First-principles data

With HSE06, we obtain for N on Ge's site next to interstitial O in diamond-cubic Ge (Fd-3m) (at the measured lattice, charge 0, spin 1/2, about C1 symmetry, nucleus: Ge with 4 Ge at 2.45 Å, 6.17 Å from the atom with the most spin) a Voronoi atomic spin population ρ of 0.020 electrons, a s-projected spin magnetization within the atom's PAW sphere of 0.003 electrons and a p-orbital spin population in the atom's PAW sphere of 0.009 electrons. Calculations on an individual iridium adatom on the surface of monolayer 1T-SnS₂ with HSE06+D3(BJ)//r2SCAN+rVV10 (remark: the same calculation in r2SCAN+rVV10 missed its lab check on metal adatoms) yield an adatom binding energy relative to the free atom (negative = bound) of -5.410 eV.